Computed values

With PBEsol, we obtain for the O-doped Σ11(332)[1-10] symmetric tilt grain boundary in bcc Mo (solute coverage of 1.07 nm⁻²) (remark: the same calculation in r2SCAN missed its lab check) a minimum segregation energy over all sites, relative to the most stable bulk Mo site (negative if bound) of -2.56 eV.